CaZn2O3 (C2); PBE0@PBE; calculated bandgap: 4.15 eV
ferrous selenide, ultrathin sheet, +2% biaxial strain in its plane; PBEsol (remark: doubtful); work function φ: 4.49 eV
BaSiSO6 (F-43m); LDA; softest optical mode frequency at q = 0 (negative if unstable): -349.1 cm⁻¹
yttrium niobate (Pmn2₁); PBE+rVV10L (remark: doubtful); harmonic mean of the directional hole effective masses: 3.247 mₑ